Q: What does PBE0 give for MoBr3 [R-3c] (remark: not the ground state)?
A: The net magnetic moment is 0.75 μB/atom.